ordered Sn₀.₈Ge₀.₂Se₀.₂Te₀.₈ [Cm], In_{Sn} (site 4 of 4), 1 of 12 replaced by PBEsol → lattice constant a 7.508 Å, lattice constant b 4.330 Å, lattice constant c 17.96 Å, mean distance from the doped site to its 6 nearest neighbours 3.140 Å, change in volume per atom -0.686 %